Compound; Symmetry; System; Theory; Remark; Result
Zr2TiSe6; P-31m; -; r2SCAN+D3(BJ); -; V/N 24.3 Å3/atom
ordered Ga0.4Al0.6N; I-4m2; Sn at the Al position (Sn_Al) (site 1 of 2), on 1 of 15 sublattice sites; DFT (LDA); doubtful: it includes the strain energy of another functional's geometry; ΔE_sub 5.42 eV
Ca2Fe2Ge2N; C2/m; -; hybrid DFT (HSE06); doubtful: it includes the strain energy of another functional's geometry; heat of formation -0.10 eV per atom
IrGa2; P-62m; Sn substituting for Ga (12-fold site), 1 in 18; MACE-MPA-0 (machine-learned potential); -; ΔE_sub 0.91 eV
Sc2Mn2Ga2C; C2/m; -; DFT (r2SCAN); -; shortest interatomic distance 1.825 Å
NbNiSi (1 0 0) surface; Pnma; 9.3 Å thick; vdW-DF-cx; -; calculated E_g 0.00 eV
Co2FeSi; Fm-3m; Zn at the Si position (Zn_Si), on 1 of 8 sublattice sites; DFT (r2SCAN); -; ΔE_sub 0.70 eV
SrYF5; C2/c; Cl at the F position (Cl_F) (2-fold site), on 1 of 20 sublattice sites; DFT (r2SCAN); -; ΔE_sub 2.95 eV